Crystal; Space group; Theory; Remark; Energy of mixing from Hf6GaBi2 and Zr6GaBi2 in the P-62m structure [meV/atom]
HfZr5GaBi2; Amm2; LAK; doubtful: it includes the strain energy of another functional's geometry; -18.25